Computed values

HSE06 hybrid DFT run on manganese cobalt silver nitride (MnCo2AgN) in P4/mmm, #123 (remark: without LO-TO splitting) finished: ω_max(Γ) = 653 1/cm
HSE06 hybrid DFT run on Ti2Sn intermetallic in P6_3/mmc, #194, -3% (0001) biaxial strain (remark: without LO-TO splitting) finished: ω_max(Γ) = 315 1/cm